Crystal, System, Theory, Remark, "E_sol at the saddle point of the easiest hop, referenced to bulk Zn [eV]"
Zn atom inserted into amorphous Ru50Ta50, "inserted into the largest voids, then relaxed, average over sites", PBEsol on r²SCAN geometries, not checked against measurements; a learned potential made the glass; some hops end in hardly any well, 1.53